a learned potential, at 300 K with vibrations, on a structure that the potential relaxed and DFT didn't gives cubic phosphoryl nitride (PON) [I$\bar{4}$3m, No. 217] a volume at 300 K with vibrations by a learned potential of 18.13 Å³ per atom.

a learned potential, at 300 K with vibrations, on a structure that the potential relaxed and DFT didn't gives Li2VO3 [C2/c] a volume at 300 K with vibrations by a learned potential of 10.11 Å³ per atom.

a learned potential, at 300 K with vibrations, on a structure that the potential relaxed and DFT didn't gives cubic Ba$_{2}$CrNbO$_{6}$ [Fm$\bar{3}$m, No. 225] a volume at 300 K with vibrations by a learned potential of 13.00 Å³ per atom.

a learned potential, at 300 K with vibrations, on a structure that the potential relaxed and DFT didn't predicts that cubic Cs$_{2}$SrPdF$_{6}$ [Fm$\bar{3}$m, No. 225] has a volume at 300 K with vibrations by a learned potential of 18.90 Å³ per atom.

a learned potential, at 300 K with vibrations, on a structure that the potential relaxed and DFT didn't predicts that cubic Sc$_{3}$Co$_{4}$Cu [Im$\bar{3}$m, No. 229] has a volume at 300 K with vibrations by a learned potential of 14.13 Å³ per atom.

a learned potential, at 300 K with vibrations, on a structure that the potential relaxed and DFT didn't predicts that orthorhombic CeReCo [Imma, No. 74] has a volume at 300 K with vibrations by a learned potential of 17.25 Å³ per atom.

a learned potential, at 300 K with vibrations, on a structure that the potential relaxed and DFT didn't gives orthorhombic YReCo [Imma, No. 74] a volume at 300 K with vibrations by a learned potential of 17.12 Å³ per atom.

a learned potential, at 300 K with vibrations, on a structure that the potential relaxed and DFT didn't gives cubic Cs$_{2}$HgPdF$_{6}$ [Fm$\bar{3}$m, No. 225] a volume at 300 K with vibrations by a learned potential of 17.73 Å³ per atom.

a learned potential, at 300 K with vibrations, on a structure that the potential relaxed and DFT didn't gives Sc8CAs6 [Fm-3m] a volume at 300 K with vibrations by a learned potential of 20.84 Å³ per atom.

a learned potential, at 300 K with vibrations, on a structure that the potential relaxed and DFT didn't gives cubic Cs$_{2}$CaHgF$_{6}$ [Fm$\bar{3}$m, No. 225] a volume at 300 K with vibrations by a learned potential of 18.66 Å³ per atom.

a learned potential, at 300 K with vibrations, on a structure that the potential relaxed and DFT didn't predicts that monoclinic Be$_{3}$SiO$_{5}$ [P2$_{1}$, No. 4] has a volume at 300 K with vibrations by a learned potential of 8.26 Å³ per atom.

a learned potential, at 300 K with vibrations, on a structure that the potential relaxed and DFT didn't gives cubic PmPd$_{7}$As$_{2}$ [Fm$\bar{3}$m, No. 225] a volume at 300 K with vibrations by a learned potential of 16.44 Å³ per atom.